| formula | space group | case | method | density of states within about 0.2 eV of the Fermi level [states/eV per atom] |
|---|---|---|---|---|
| monoclinic Ni2InSb | P21 | at 16 GPa | DFT (LDA) | 0.382 |